[MACE-MPA-0 (machine-learned potential)] SrTaO3 in P4/mbm, #127: bulk modulus = 170 GPa
[PET-MAD-S 1.6 (machine-learned potential)] YCuZnAl2 in I4mm, #107: bulk modulus = 86 GPa
[EAM (force field)] MoPt2Cu in P4/mmm, #123: bulk modulus = 195 GPa
[MACE-MPA-0 (machine-learned potential)] BaLaCoO4 in I4mm, #107: bulk modulus = 87 GPa
[DFT-PBEsol] Sc2ZrTiAg8 in I4/mmm: bulk modulus = 117 GPa
[PET-OMAD-S (machine-learned potential)] Pt2CdZn in Pmmm: bulk modulus = 168 GPa
[SevenNet-l3i5 (machine-learned potential)] Ti6SnSb2 in P-62m (remark: doubtful: it relaxed to a cell whose proportions differ from the given one's by over 8%): bulk modulus = 117 GPa
[MACE-MPA-0 (machine-learned potential)] SrLiCu2 in R-3m: bulk modulus = 31 GPa
[PET-OMAD-S (machine-learned potential)] In2Ga2NAs3 in Cm, #8: bulk modulus = 71 GPa
[DFT-PBEsol] AlRhPdZn in F-43m: bulk modulus = 189 GPa
[HSE12s] CaZnP in C2/m, #12: bulk modulus = 60 GPa
[PET-OMAD-S (machine-learned potential)] ordered Be2Ge0.5Sn0.5 in R-3m, #166: bulk modulus = 86 GPa
[MACE-MPA-0 (machine-learned potential)] Ta2Ti2GeSi in P4mm: bulk modulus = 181 GPa
[DFT-PBEsol] CaScZn4 in Pmmm, #47: bulk modulus = 64 GPa
[MACE-MPA-0 (machine-learned potential)] Fe4Pt4AlGa in P2/m, #10: bulk modulus = 182 GPa
[DFT-PBEsol] IrO2 in Pa-3: bulk modulus = 329 GPa
[PET-OMAD-S (machine-learned potential)] ScYN2 in Pmmn: bulk modulus = 175 GPa
[DFT-PBEsol] Cu2YGaS4 in I-4, #82: bulk modulus = 78 GPa
[DFT-PBEsol] Mg3CdZn2Se6 in P1, #1: bulk modulus = 53 GPa
[DFT-PBEsol] BaPb2S3 in P-3m1, #164: bulk modulus = 55 GPa
[PET-OMAD-S (machine-learned potential)] MoB3 in R-3m: bulk modulus = 258 GPa
[DFT-PBEsol] Ta2Pd in I4/mcm, #140: bulk modulus = 229 GPa
[DFT-PBEsol] Ba2ZnCu in P4/mmm, #123: bulk modulus = 26 GPa
[hybrid DFT (HSE06)] Sc4AgAl3 in I4/mmm, #139: bulk modulus = 82 GPa